DFT (PBEsol) run on Nb3Ti in No. 129 finished: volume per atom = 17.3 Å³ per atom